crystal & space group & case & method & wavenumber of the lowest-lying optical phonon at the Brillouin zone centre (negative if imaginary) [cm^-1] \\
\hline
TaNb$_3$V$_4$Al$_4$ & Pmm2, orthorhombic & +1% isotropic strain within the (001) plane & PET-MAD-S 1.6 (machine-learned potential) & 69.97 \\